Cu2 La1 Sn1 (space group Pmmn, orthorhombic) was studied in r²SCAN, where its wavelength (dip in reflectance) equals 450 nm and its reflectance (dip in reflectance) equals 39 %. Within r²SCAN+rVV10, CuC$_{6}$O$_{6}$S$_{2}$F$_{4}$·6H$_{2}$O (space group P-1, triclinic) is found to have an energy above hull of 205 meV/atom, a cohesive energy of 4.30 eV/atom and a density of 2.20 g/cm³.